the transition state of the gas-phase silylation Ru(acac)2(CO)2 + Si2H6 → Ru(SiH3)(acac)(CO)2 + SiH3OC(CH3)(CHC(CH3)(O)) (singlet path; acac: acetylacetonate) was studied in ωB97X-D3(BJ), where its Ru-O distance (breaking bond) equals 2.05 Å, its Ru-O Mayer bond order (breaking bond) equals 0.92, its Si-Si distance (breaking bond) equals 2.68 Å, its Si-Si Mayer bond order (breaking bond) equals 0.37, its Ru-Si distance (forming bond) equals 2.46 Å and its Ru-Si Mayer bond order (forming bond) equals 0.64. Within ωB97X-D3(BJ), gaseous RuO2Cl2 (name: dichlorodioxoruthenium) is found to have a Ru-O distance (center to ligand) of 1.639 Å, a Ru-Cl distance (center to ligand) of 2.213 Å, a Cl-Ru-Cl angle of 91 degrees, a Cl-Ru-O angle of 108 degrees and a O-Ru-O angle of 128 degrees. the gas-phase protolysis Ru(EtCp)2 + HCOOH → Ru(EtCp)(HCOO) + EtCpH (EtCpH: 1-ethylcyclopentadiene) was studied in ωB97X-D3(BJ), where its Ru-O distance (new bond in the first product) equals 2.17 Å, its Ru-O Mayer bond order (new bond in the first product) equals 0.77, its Hirshfeld charge on the Ru in the first product equals 0.37 e, its H-C distance (new bond in the second product) equals 1.11 Å and its H-C Mayer bond order (new bond in the second product) equals 0.92. gaseous RuO2Br2⁻ (doublet, anion of: dibromodioxoruthenium) was studied in ωB97X-D3(BJ), where its Ru-O distance (center to ligand) equals 1.695 Å, its Ru-Br distance (center to ligand) equals 2.412 Å, its Br-Ru-Br angle equals 93 degrees, its smallest Br-Ru-O angle equals 109 degrees, its largest Br-Ru-O angle equals 111 degrees and its O-Ru-O angle equals 120 degrees. gaseous Ru(OAc)3 (name: tris(acetato)ruthenium) was studied in ωB97X-D3(BJ), where its Ru-O distance (center to ligand) equals 2.065 Å, its smallest O-Ru-O angle equals 63 degrees and its largest O-Ru-O angle equals 167 degrees. gaseous Ru(OAc)3⁻ (singlet, anion of: tris(acetato)ruthenium) was studied in ωB97X-D3(BJ), where its Ru-O distance (center to ligand) equals 2.160 Å, its smallest O-Ru-O angle equals 61 degrees and its largest O-Ru-O angle equals 164 degrees. gaseous Ru(OMe)3 (name: trimethoxoruthenium) was studied in ωB97X-D3(BJ), where its Ru-O distance (center to ligand) equals 1.838 Å and its O-Ru-O angle equals 120 degrees. Within ωB97X-D3(BJ), gaseous RuOBr2⁺ (doublet, cation of: dibromooxoruthenium) is found to have a Ru-O distance of 1.582 Å, a Ru-Br distance (center to ligand) of 2.250 Å, a Br-Ru-Br angle of 112 degrees and a Br-Ru-O angle of 124 degrees. the gas-phase reaction Ru(EtCp)(dmpd) + Si(OH)(NH2)3 → Ru(OSi(NH2)3)(dmpd) + EtCpH (second reactant: a molecular model of a silanol on nitride; surface modeled: silicon nitride; EtCpH: 1-ethylcyclopentadiene, dmpd: 2,4-dimethylpentadienyl) was studied in ωB97X-D3(BJ) (remark: the new group bends back onto the metal, which a surface may not allow), where its Ru-O distance (new bond in the first product) equals 2.01 Å, its Ru-O Mayer bond order (new bond in the first product) equals 0.58 and its Hirshfeld charge on the Ru in the first product equals 0.39 e. Within ωB97X-D3(BJ), gaseous RuO2Cl2⁻ (doublet, anion of: dichlorodioxoruthenium) is found to have a Ru-O distance (center to ligand) of 1.694 Å, a Ru-Cl distance (center to ligand) of 2.280 Å, a Cl-Ru-Cl angle of 92 degrees, a smallest Cl-Ru-O angle of 110 degrees, a largest Cl-Ru-O angle of 111 degrees and a O-Ru-O angle of 119 degrees.